Calculated properties

Compound, Space group, Method, Result, experimental value
rubidium metaborate, No. 227, DFT-LDA, formation energy -2.35 eV/atom, RbBO2 (R-3c): formation enthalpy = -971 kJ/mol (298 K)
PtTe, R-3m, r²SCAN, phonon-limited resistivity at 300 K along the best direction 10.80 μΩ cm; ratio of the highest to the lowest resistivity by direction 2.21; phonon-limited resistivity at 77 K by Ziman's formula in r2SCAN 2.66 μΩ cm; rise of the phonon-limited resistivity with temperature at 300 K in r2SCAN 0.347 % per K; Drude lifetime of the electrons at 300 K in r2SCAN 10.8 fs; plasma energy in r2SCAN 5.87 eV, -